Simulation summary

According to r2SCAN, MoN (Cmc2$_{1}$, No. 36) has a formation energy of -0.52 eV per atom. In the lab, MoN (phase not stated) shows a formation enthalpy of -70 kJ/mol.